Calculated properties

SiMe3(OH) adsorbed on Ru(0001), with a quarter layer of O in hcp hollows (2×2), non-dissociative adsorption, θ = 0.99 nm⁻² by r2SCAN+rVV10 -> E_def,surf 0.05 eV, E(adsorbate in adsorbed geometry) − E(relaxed free adsorbate) 0.08 eV, interaction energy (E_int) of the distorted fragments, adsorbate and surface -1.46 eV, nonlocal dispersion contribution to the adsorption energy -0.48 eV
Σ3 (112)[1-10] symmetric tilt grain boundary in diamond-cubic Si by hybrid DFT (HSE06) (remark: from thin grains and few k-points, so it can be tenths of an eV off; a lower structure may exist; the cell has a built-in field) -> computed electronic band gap 1.49 eV, highest occupied level relative to the bulk VBM -0.16 eV, lowest empty level referenced to the bulk CBM 0.19 eV
bare CoSi2(111) slab whose topmost trilayer is Si–Co–Si, surface Si atom (bonded to 4 Co and 2 Si, and to Ta of the adsorbate; 1.5 Å below the adsorbate-free surface's top heavy atom) beside reacted TaCl5 (split into Cl3Ta (on Co and Si), Cl (on Si) and Cl (on Co and Si)), surface coverage 0.91 nm⁻² by RPBE ΔSCF on r2SCAN+rVV10 geometries (remark: its lab check passed, but had no case like this; other products may be lower) -> Si 2p3/2 BE (vs. E_F, one-point calibration to experiment) 99.39 eV, silicon 2p3/2 core-electron binding energy shift (ΔCEBE) from the same level in the substrate -0.11 eV
AlTi in P4/mmm, no. 123, aluminum atoms randomly occupying titanium lattice sites, Ti-site fraction 12%, overall site fraction 5.9/100 by r2SCAN on PBEsol geometries -> DOS at E_F 0.64 states/(eV atom)
silicon dangling bond with two Si neighbors and one O neighbor, near the interface of a HfO2/SiO2 bilayer on Si(001), 0.6 Å into the Si from interface 1, the upper (001) face of Si against SiO2, total charge 0, reaction: Si-H → H in one of that atom's back bonds by RPBE (remark: one path at one site in one model; the same calculation in HSE06 missed its lab check) -> forward barrier height 2.00 eV
(001)-oriented polar orthorhombic Hf0.5Zr0.5O2 (space group Pca2_1) between short-circuited (110)-oriented molybdenum electrodes, 8 cation planes, ordered cation sublattice, film's in-plane lattice imposed on bcc Mo, abrupt monodomain model, top interface with Y on all outermost cation sites and a deficit of 1/2 O per such site, P (from cubic fluorite) pointing toward the bottom interface by r2SCAN+rVV10 (remark: not checked against measurements) -> E_z in the film (+z along the out-of-plane polarization) -9.6 MV/cm
amorphous In-Ga mixed oxide with a molar In-to-Ga ratio of 1:1, O atom (neighbours Ga at 1.82 Å (which has 4 O), In at 2.10 Å (3 O), In at 2.13 Å (5 O); 2.24 Å from the defect) at an O vacancy holding one H (charge -1; as H on metal; the missing O was bonded to 2 In and 1 Ga; nearest metals Ga at 1.7 Å, In at 2.3 Å, In at 2.4 Å, Ga at 3.1 Å and In at 3.2 Å) by LAK on r2SCAN geometries (remark: such values missed their lab check; a learned potential made the glass; metals trap two of the electrons, and in HSE06 such forms are almost never as stable as charge +1) -> ¹⁷O quadrupole coupling C_Q (eQV_zz/h) 4.34 MHz, EFG asymmetry parameter η 0.28
β-Si3N4(0001) with 6.0 OH/nm² and 6.0 NH/nm², reaction Ru(acac)2(CO)2 → Ru(acac)2(CO)* + CO (Ru(acac)2(CO)2 = bis(acetylacetonato)dicarbonylruthenium), simulation cell cross-section 1.50 nm² by rev-vdW-DF2//r2SCAN+rVV10 (remark: r2SCAN+rVV10 missed its lab check on barriers; a lower path may exist; the saddle may be that of another motion; the slab has a lower form) -> activation barrier from the adsorbed state 2.08 eV, E_TS − E(separated reactants) 1.34 eV
wurtzite GaN in P63mc, Sb on N's site, charge +2, spin 1, about C1 symmetry, nucleus: Ga with 3 N at 1.91 to 1.92 Å and 1 Sb at 2.44 Å, 2.44 Å from the atom with the most spin by r2SCAN on HSE06 geometries (remark: the ground state is unsure; the isotropic part lacks core polarization; in a test radical the isotropic part was over 25% off the all-electron value) -> gallium-69 contact hyperfine constant -38.4 MHz, ⁶⁹Ga anisotropic hyperfine parameter b (A∥ = a + 2b) 1.82 MHz
hydrogen interstitial (H_i) in low-density amorphous InGaZnO4, density 5.53 g/cc, number of atoms: 168, sample index: 3 by HISS + transition-state theory with r2SCAN prefactors (remark: a learned potential made the glass; the activation energy is too high, to judge by measurements; the highest saddle's energy is only estimated) -> log₁₀ D_q (cm² s⁻¹), q = +1, at 100 °C -21.6, log₁₀ D_q (cm² s⁻¹), q = +1, at 200 °C -17.5, log₁₀ D_q (cm² s⁻¹), q = +1, at 300 °C -14.8, log₁₀ D_q (cm² s⁻¹), q = +1, at 400 °C -13.0
B2 CuSc, crystal structure from r2SCAN by LAK + Boltzmann transport with a constant mean free path (remark: the same calculation in r2SCAN missed its lab check) -> weak-field ordinary Hall coefficient at 295 K 0.383 ×10⁻¹⁰ m³/C
CH3C(CH)O* → CH2C(CH)O* + H* on the Si-terminated NiSi2(111) surface by harmonic transition-state theory on optB88-vdW//rev-vdW-DF2 (remark: the same calculation in rev-vdW-DF2 missed its lab check on barriers) -> base-10 logarithm of the forward reaction rate constant in s⁻¹ at 200 °C 1.3, base-10 logarithm of the forward reaction rate constant in s⁻¹ at 300 °C 3.2, base-10 logarithm of the forward reaction rate constant in s⁻¹ at 400 °C 4.5, log10(k_rev/s⁻¹) at 300 °C, per site at unit coverages 9.3
anatase TiO2 in I41/amd, Al on Ti's site next to interstitial H, charge 0, C1 symmetry, atom: the defect's H, with 1 O as neighbours by DFT (r2SCAN) -> on-site IFC along the stiffest principal axis (rest of the lattice fixed) 44.8 eV/Å², on-site force constant along the intermediate principal axis (all other atoms fixed) 3.25 eV/Å², smallest eigenvalue of the on-site force-constant matrix with all other atoms held fixed 2.00 eV/Å², ΔZPE (H − D, harmonic approximation) 91 meV
the gas-phase reaction Si(CH3)3(NHSi(CH3)3) + B(OH)(OSiH3)2 → Si(CH3)3(OB(OSiH3)2) + Si(CH3)3(NH2), second reactant: a molecular model of boron's hydroxyl; surface modeled: silica by ωB97M-V//ωB97X-D3(BJ) (remark: not checked against measurements) -> 298 K activation enthalpy for the singlet channel measured from the separated-reactant asymptote 69.5 kJ/mol
gas-phase reaction ZrCp2Cl2 + HF → ZrCpFCl2 + CpH by r2SCAN-D4//PBE0-D3(BJ) (remark: not checked against measurements) -> ΔH_298K for the reaction -29.6 kJ/mol
non-crystalline Ga2O3, Ga atom (bonded to 4 O; 3.09 Å from the defect) at an O vacancy holding one H (charge +1; as H on metal; the missing O was bonded to 3 Ga; nearest metals Ga at 1.8 Å, Ga at 1.8 Å, Ga at 2.6 Å, Ga at 3.1 Å and Ga at 3.4 Å) by LAK on r2SCAN geometries (remark: such values missed their lab check; a learned potential made the glass) -> C_Q(⁷¹Ga) -13.1 MHz
ferroelectric t-KNbO3(001) (P4mm) between (001)-oriented iridium plates with no voltage across them, 17 cation planes thick, ending in NbO2, fcc Ir strained to fit the film, abrupt single-domain model by r2SCAN+rVV10 (remark: not checked against measurements; carriers spilled into the film in r2SCAN+rVV10, so barriers and fields reflect a pinned band edge, not the interface) -> film-center-to-bulk ratio of out-of-plane polarization 68 %
polar orthorhombic (Pca21) HfO2 with In on 18.8% of the cation sites and compensating vacancies on 4.69% of the O sites, stress-free, one quasi-random Hf26In6O61 cell, single domain, axis 1 the long one and 3 along the polarization as counted from fluorite by DFT-PBEsol (remark: not checked against measurements; functionals disagree widely) -> piezoelectric coefficient e33 0.11 C m⁻²
the gas-phase reaction Si(CH3)3(N(CH3)2) + B(OH)(OSiH3)2 → Si(CH3)3(OB(OSiH3)2) + HN(CH3)2, second reactant: a molecular model of boron's hydroxyl; surface modeled: silica by ωB97M-V//ωB97X-D3(BJ) (remark: not checked against measurements; part of the path wasn't followed, so the barrier may be higher) -> 298 K activation enthalpy for the singlet channel measured from the separated-reactant asymptote 36.3 kJ/mol
polar orthorhombic (Pca21) ZrO2 with Sr on 3.12% of the cation sites and compensating vacancies on 1.56% of the O sites, (111) film at +3% biaxial strain, one quasi-random Zr31SrO63 cell by DFT-PBEsol (remark: not checked against measurements) -> mean static relative permittivity at constant strain 35.4, static dielectric constant normal to the film at fixed strain 38.3, average high-frequency dielectric constant ε_∞ 5.42, clamped static relative permittivity along a (long axis) 25.6, static dielectric tensor component ε_22 at constant strain 35.6, static dielectric constant along the polar c axis at fixed strain 44.9
the reaction Ni(iPr-amd)* + H* → Ni* + HiPr-amd* on Ni/Si-terminated NiSi(111), HiPr-amd: N,N'-diisopropylacetamidine, iPr-amd: N,N'-diisopropylacetamidinate by optB88-vdW//rev-vdW-DF2 (remark: this method puts whole depositions too far uphill) -> reaction energy E_rxn, non-interacting separate adsorbates 0.39 eV
reaction Mo((CH3)3CN)2(N(CH3)2)* → Mo((CH3)3CN)2* + N(CH3)2* on Mo(321) by rev-vdW-DF2 -> breaking Mo-N bond distance at the TS 3.05 Å, ν_imag of the transition state (magnitude, slab frozen) 181 cm-1, net Bader charge of the adsorbate at the transition state -1.56 e, E_ZPE(TS) − E_ZPE(IS) -0.06 eV
gaseous GeMe2Et⁺, singlet, cation of: ethyldimethylgermanium by ωB97X-D3(BJ) -> length of the shortest bond between central Ge and ligand C 1.908 Å, longest Ge–C distance from the central atom to a ligand 1.914 Å, narrowest C–Ge–C angle 119 °, largest ∠C–Ge–C 121 °
AlTiN2 in I41/amd, no. 141, lithium replacing aluminum, ordered phase of the alloy by RPBE on r2SCAN geometries (remark: not checked against measurements) -> solution energy of Li relative to bulk Li and bulk Al -0.50 eV